{"compound": "Cr5B6", "space_group": "No. 65", "method": "r2SCAN", "shear modulus [GPa]": 218, "Young's modulus [GPa]": 509}
{"compound": "Zr2CCl", "space_group": "No. 166", "method": "r2SCAN+rVV10", "shear modulus [GPa]": 55, "Young's modulus [GPa]": 142}